First-principles data

Within r2SCAN meta-GGA, BaCd2Zn2 [I4/mmm] is found to have a maximum phonon frequency ω$_{max}$ at the Gamma point (no NAC) of 141 cm⁻¹.

ordered PNBr$_{2.5}$Cl$_{0.5}$ [P-1, No. 2] was studied in r2SCAN+D4, where its maximum phonon frequency ω$_{max}$ at the Gamma point (no NAC) equals 1362 cm⁻¹.